compound  space group  case  theory  remark  result
CsNdP4O12  P21  (100) surface, ending in O over O and P  r2SCAN meta-GGA  -  surface energy γ 0.51 J m⁻²
Ba3Nb2O2(PO4)4  P-1, triclinic  Nb_i  r2SCAN with HSE06 band edges  further charges may be stable  N_unpaired (q = +5) 0.00; N_unpaired (q = +4) 1; N_unpaired (q = +3) 2; N_unpaired (q = +2) 3; N_unpaired (q = +1) 0.00
Ba8RhPd5  I-4, tetragonal  neutral V_Ba, Wyckoff site 8g, x = 0.06, y = 0.19, z = 0.31, barium-rich environment  r2SCAN meta-GGA  -  defect formation energy without geometry optimisation 2.53 eV; variation of the total magnetic moment 0.0 μ_B
CaMnSn(001) slab  P4/nmm, tetragonal  terminated by Ca over Sn, from the bulk band edges  HSE06 hybrid DFT  -  ionization energy 2.74 eV
CsCdAsSe3  P21/c, monoclinic  Er_Cd  r2SCAN+rVV10 with HSE06 band edges  -  luminescence band width at 300 K for capture of a hole by the defect with charge -1 0.40 eV
CoNi4(01-12) slab  R-3m, rhombohedral  terminated by Ni over Ni and Co  r2SCAN meta-GGA  -  surface energy γ 2.42 J m⁻²
hexagonal PuH3(10-11) slab  P63/mmc, hexagonal  terminated by H over 2 H, from the bulk band edges  HSE06 hybrid DFT  -  CBM depth below vacuum 4.02 eV
ZnO  -  oxygen vacancy migration, 2+ charge state  RPA+ on r2SCAN's orbitals  not checked against measurements  migration barrier for a nearest-neighbor hop of 3.21 Å 1.63 eV